gaseous Si(allyl)(OMe)3⁺, doublet, cation of: (allyl)trimethoxysilane by ωB97X-D3(BJ) => minimum center–ligand bond length r(Si–C) 2.027 Å, maximum centre-to-ligand Si–C distance 3.423 Å, minimum center–ligand bond length r(Si–O) 1.597 Å, maximum centre-to-ligand Si–O distance 1.610 Å, O-Si-O bond angle (min.) 112 °, maximum O–Si–O valence angle 117 °